Computed values

Formula, Space group, Case, Functional, Remark, Result
TiIrCuAl₆, "P4mm, No. 99", -, rSCAN, -, average DOS within approximately ±0.4 eV of the Fermi level 0.405 states/eV per atom
NbRu2Al, Fm-3m, -, rVV10, -, average DOS within approximately ±0.4 eV of the Fermi level 0.115 states/eV per atom
Ca₂Rh₄GaSn₃, "C222, No. 21", "Bi_Sn (4-fold site), 1 in every 9 substituted", HISS, -, average DOS within approximately ±0.4 eV of the Fermi level 0.352 states/eV per atom
Ca2Ga6SiGe, Amm2, -, MS0, -, average DOS within approximately ±0.4 eV of the Fermi level 0.270 states/eV per atom
CaCr₂B₆, "Immm, No. 71", "neutral V_B (site 2 of 2), 27-site supercell", DFT (r2SCAN), -, average DOS within approximately ±0.4 eV of the Fermi level 0.348 states/eV per atom; degree of spin polarisation around E_F 9.53 %; cell spin magnetic moment 4.819 Bohr magnetons; maximum spin magnetic moment on a single atom 1.954 Bohr magnetons
Zr₄NiSn, "P4/mcc, No. 124", -, r²SCAN-L, -, average DOS within approximately ±0.4 eV of the Fermi level 1.202 states/eV per atom
ordered LaNi₂Ge₀.₅Si₁.₅, "P4̄m2, No. 115", -, MGGAC, -, average DOS within approximately ±0.4 eV of the Fermi level 0.598 states/eV per atom
LaHfNbN₃, "P2₁/m, No. 11", "neutral Hf_Nb, 24-site supercell", DFT (r2SCAN), -, average DOS within approximately ±0.4 eV of the Fermi level 0.299 states/eV per atom
HfPt6Cu, P4/mmm, "neutral Hf vacancy, 32-atom cell", hybrid DFT (HSE06), -, average DOS within approximately ±0.4 eV of the Fermi level 0.679 states/eV per atom
NbCrPt₆, "P4/mmm, No. 123", "neutral Hᵢ, 32-site supercell", DFT (r2SCAN), -, average DOS within approximately ±0.4 eV of the Fermi level 0.640 states/eV per atom; degree of spin polarisation around E_F 46.12 %; cell spin magnetic moment 15.29 Bohr magnetons; maximum spin magnetic moment on a single atom 3.577 Bohr magnetons
Ti₅Ge₃N, "P6₃/mcm, No. 193", -, DFT (r2SCAN), -, average DOS within approximately ±0.4 eV of the Fermi level 0.546 states/eV per atom
Sc₂Zr₃Zn₂, "R3m, No. 160", "Au_Zn (next to 4 Sc, 3 Zn and 4 Zr), 1 in every 8 substituted", hybrid DFT (HSE06), "doubtful: the average over energy may be far from the value at the Fermi level itself, and can even change the other way", average DOS within approximately ±0.4 eV of the Fermi level 0.467 states/eV per atom
Hf2NiAsP, P63/mmc, "Ag substituting for Ni, 1 in 6", DFT (PBEsol), -, average DOS within approximately ±0.4 eV of the Fermi level 0.286 states/eV per atom
Ba3Ga5, P63/mmc, -, HISS, -, average DOS within approximately ±0.4 eV of the Fermi level 0.328 states/eV per atom
Sr₃Ru₄Sn₄, "I4̄2m, No. 121", "neutral V_Ru, 33-site supercell", DFT (r2SCAN), -, average DOS within approximately ±0.4 eV of the Fermi level 0.622 states/eV per atom
Sn2Te, P21/m, -, r²SCAN+rVV10, -, average DOS within approximately ±0.4 eV of the Fermi level 0.121 states/eV per atom; G_Hill 15.01 GPa; E_Hill 38.51 GPa; Hill-averaged Poisson ratio 0.282
distrontium cuprate (Sr₂CuO₃), "Immm, No. 71", -, optPBE-vdW, -, average DOS within approximately ±0.4 eV of the Fermi level 0.130 states/eV per atom
BaMn₂Al₉, "P6/mmm, No. 191", -, hybrid DFT (HSE06), -, average DOS within approximately ±0.4 eV of the Fermi level 0.247 states/eV per atom; degree of spin polarisation around E_F -46.44 %; maximum spin magnetic moment on a single atom 2.656 Bohr magnetons
HfTiN, "P3m1, No. 156", "S_N, 1 in every 9 substituted", DFT (r2SCAN), -, average DOS within approximately ±0.4 eV of the Fermi level 0.618 states/eV per atom
LaAg₃Zn₂, "P6₃/mmc, No. 194", -, optPBE-vdW, -, average DOS within approximately ±0.4 eV of the Fermi level 0.496 states/eV per atom
Hf₂Mo₃Si, "P6₃/mmc, No. 194", -, DFT (r2SCAN), -, average DOS within approximately ±0.4 eV of the Fermi level 0.678 states/eV per atom
Zr10Ga6C, P-31m, -, DFT (PBEsol), -, average DOS within approximately ±0.4 eV of the Fermi level 0.850 states/eV per atom; G_Hill 64.18 GPa; E_Hill 163.3 GPa; elastic stiffness constant C11 229.5 GPa; elastic stiffness constant C12 95.65 GPa; elastic stiffness constant C13 74.28 GPa
Zr3V2C5, R-3m, -, WC, -, average DOS within approximately ±0.4 eV of the Fermi level 0.391 states/eV per atom
CsCl-type CaPd, -, -, SG4, -, average DOS within approximately ±0.4 eV of the Fermi level 0.393 states/eV per atom